crystal	symmetry	theory	calculated band gap [eV]
RaBON	R3c, rhombohedral	HSE	3.51